PbAl₂ZrO₆ in No. 155 by rSCAN (remark: doubtful: it includes the strain energy of another functional's geometry) → formation energy -2.89 eV/atom
CoAs in No. 194 by DFT-PBE → formation energy -0.26 eV/atom [lab value: CoAs (Pnma): formation enthalpy -56.9 kJ/mol]
CdZn₂Ga₂O₆ in No. 160 by MACE-MPA-0+D3(BJ) (machine-learned potential) → formation energy -1.67 eV/atom
ordered Mg₀.₄Hg₀.₂Zn₀.₄O in No. 160 by DFT-PBE → formation energy -1.64 eV/atom
Bi2Sb2SeTe5 in Cm by PBE+D3(BJ) → formation energy -0.19 eV/atom
ordered Mg₀.₂₅Zn₀.₇₅Se₀.₅Te₀.₅ in No. 6 by MACE-MPA-0 (machine-learned potential) → formation energy -0.69 eV/atom
In₂AlAs₃ in No. 156 by PBE+D3 → formation energy -0.31 eV/atom
ordered In₀.₅Al₀.₂₅Ga₀.₂₅Sb₀.₇₅As₀.₂₅ in No. 8 by DFT-PBEsol → formation energy -0.13 eV/atom
InGaAl2Se6 in R3 by SCAN (remark: doubtful: it includes the strain energy of another functional's geometry) → formation energy -0.68 eV/atom
ordered HfS₀.₂₅Se₁.₂₅Te₀.₅ in No. 6 by MACE-MPA-0 (machine-learned potential) (remark: doubtful: it includes the strain energy of another functional's geometry) → formation energy -1.10 eV/atom
LaSi₂TaO₈ in No. 119 by r²SCAN+D3(BJ)-ATM → formation energy -3.11 eV/atom
ScPbPCl₂ in No. 187 by r²SCAN+rVV10 → formation energy -0.92 eV/atom
Ti₂ZrMoSi₄ in No. 6 by DFT-r2SCAN (remark: doubtful: it includes the strain energy of another functional's geometry) → formation energy -0.66 eV/atom
ordered Sn₀.₅Si₀.₅O₂ in No. 65 by DFT (LDA) → formation energy -2.50 eV/atom
ordered W₀.₅Mo₀.₅S₀.₅Te₁.₅ in No. 156 by PET-OMat-S (machine-learned potential) (remark: doubtful: it includes the strain energy of another functional's geometry) → formation energy -0.28 eV/atom
PbCaH₄ in No. 31 by DFT-PBEsol → formation energy -0.09 eV/atom